Compound, Symmetry, Case, Functional, Remark, Result
4H-SiC, P6_3mc, "(Si_C–Si_C) defect complex, 4H polytype, charge 0, Cs symmetry, local vibrational mode: the 3rd highest of 5, in a phonon gap", DFT-r2SCAN, -, kinetic energy distribution (KED) fraction for the Si atom in the defect 0.43; fractional contribution to the mode's kinetic energy from one Si neighbor 2.14 Å from the defect Si (top contributor of 2 such neighbors) 0.22; fractional contribution to the mode kinetic energy from the lesser contributor of 2 silicon atoms 2.14 Å from the defect's silicon 0.19; vibration angle of the defect's Si atom with respect to the c-axis 87 degrees
ZrN, Fm-3m, "under a constant hydrostatic tension of 2 GPa, in tension along [100], other stresses relaxed, stress and strain counted from the hydrostatic state", DFT-PBEsol, -, true tensile stress σ at ε = 1% 4.83 GPa; true tensile stress σ at ε = 2.5% 11.2 GPa; true tensile stress σ at ε = 5% 19.7 GPa; true tensile stress σ at ε = 7.5% 25.7 GPa
SiH3CH3* → SiH2CH3* + H* step on a CoSi(100) slab with Co/Si termination and 1.3 iPr-amd per nm² already adsorbed, -, "1.56 nm² cell, iPr-amd: N,N'-diisopropylacetamidinate", r²SCAN+rVV10//rev-vdW-DF2, not checked against measurements; it may split as it lands; the slab's lower magnetic state isn't used, reaction energy for separately adsorbed reactants and products -0.49 eV
β-Ga2O3, C2/m, "N on O's site next to a vacancy of Ga, on the Ga site with 4 O neighbours at a mean 1.84 Å and the O site with 3 Ga neighbours at a mean 1.87 Å, net spin 1 μB at charge -1 and 0 μB at charge -2, in a metastable form at charge -2", HISS, one charge is never the lowest (negative U), mass-weighted lattice relaxation ΔQ between the -1 and -2 charge states 5.22 amu^½ Å; largest atomic displacement between the -1 and -2 charge states 0.53 Å
interstitially incorporated C close to where the SiO2 film meets the 4H-SiC(11-20) substrate, -, "4.6 Å into the amorphous SiO2 from interface 2, bonded to 1 O + 1 Si at charge +2, bonded to 1 O + 2 Si at charge -2", DFT-HSE06, one site in one model; one charge is only metastable; not converged with the cell's size; this method missed its lab check, Fermi level above the 4H-SiC VBM at which charge states -1 and -2 have equal formation energy 3.65 eV; E_C − ε(-1/-2) of 4H-SiC -0.52 eV; (-1/-2) charge transition level above the VBM of amorphous SiO2 5.86 eV; (-1/-2) charge transition level below the CBM of amorphous SiO2 1.61 eV
the aqueous equilibrium [Ge(OH)6]²⁻ + C6H6O3 ⇌ [Ge(C6H5O3)(OH)5]²⁻ + H2O, -, "ligand, in any protonation state: maltolate", ωB97M-V/C-PCM//B3LYP-D4 with no outer waters, "not checked against measurements, and ωB97M-V/SMD's mean absolute error on binding constants is 9.3 log units", log10(K_eq) at T = 25 °C 1.9
a shorted capacitor of polar (Pca21) Hf0.5Zr0.5O2 (001) between O-ended IrO2(100) electrodes, -, "8 cation planes thick, ordered alloy, rutile IrO2 strained to fit the film, abrupt single-domain model, polarization counted from cubic fluorite, with 1/2 O removed for each outermost cation at its top interface, polarized toward the top interface, at the interface that the polarization points away from", r²SCAN+rVV10, not checked against measurements; an electrode reconstructed; the film became distorted at an interface; the film reconstructed here, area-normalised count of contacts from film oxygen to electrode iridium 7.6 per nm²; min. contact length (film O to electrode Ir) 1.87 Å; average O(film)–Ir(electrode) contact distance 1.95 Å; area-normalised count of contacts from film zirconium to electrode oxygen 5.0 per nm²; min. contact length (film Zr to electrode O) 2.13 Å; average Zr(film)–O(electrode) contact distance 2.36 Å
ZrC, Fm-3m, "vacancy-mediated Co diffusion, on C's site, paired with a vacancy of C", optB86b-vdW on r²SCAN geometries, not checked against measurements, "vacancy–solute binding energy, positive for attraction 0.42 eV"